| crystal | system | functional | remark | energy barrier for hopping into an adjacent Pd vacancy [eV] |
|---|---|---|---|---|
| substitutional beryllium on an palladium site in a-Pd₈₀Si₂₀ | mean over sites | r²SCAN | not checked against measurements; a learned potential made the glass; sites were chosen for an easy hop of the host's atom | 0.55 |